Computed values

Formula, Space group, Case, Functional, Remark, Result
Zr4Cu3, I4/mmm, -, r²SCAN, -, B0 119 GPa
triclinic LiMoS2, P-1, -, HSE, -, calculated minimum direct energy gap 1.63 eV
monoclinic Ca2(O2)3, C2/m, -, r2SCAN+U+rVV10, -, E_form -1.50 eV atom⁻¹
rhombohedral YHfN2, R-3m, -, r²SCAN, -, calculated density 9.53 g/cm^3; ΔE vs. competing phases -16 meV atom⁻¹; cohesive energy 7.02 eV atom⁻¹; density of states at the Fermi level 0.21 per eV per atom
V2Al3, P4/m, spin-orbit: if heavy, isotropic Eliashberg theory in r2SCAN, -, superconducting Tc within the isotropic approximation to Eliashberg theory 1.0 K
tetragonal CuHg2BS4, I-4, -, r2SCANh, -, calculated bandgap energy 1.11 eV
orthorhombic sodium orthovanadate (Na3VO4), Pmn21, -, r2SCANh, without LO-TO splitting, maximum zone-center phonon frequency (no LO-TO splitting) 863 cm⁻¹
orthorhombic Gd3AsO7, Pnma, -, "r2SCAN, with HSE06's ε∞", -, maximum zone-center phonon frequency with LO-TO splitting 728 cm⁻¹; Reststrahlen band width (Re ε < 0) within 770–1250 cm⁻¹ 0 cm⁻¹
Y6RuO12, R-3, -, r²SCAN, -, B0 153 GPa
orthorhombic FeTi6N4, Cmcm, -, r2SCAN+rVV10, -, calculated density 5.59 g/cm^3; ΔE vs. competing phases 40 meV atom⁻¹; cohesive energy 6.43 eV atom⁻¹; density of states at the Fermi level 0.43 per eV per atom
hexagonal CaYIn, P63/mmc, -, isotropic Eliashberg theory in r2SCAN, -, superconducting Tc within the isotropic approximation to Eliashberg theory 0.0 K
monoclinic lithium stannate, -, -, G0W0 with the Bethe-Salpeter equation (from r2SCAN), -, lowest direct excitonic transition energy from G₀W₀ and the Bethe–Salpeter equation 5.62 eV; calculated binding energy of the exciton associated with the optical gap 0.53 eV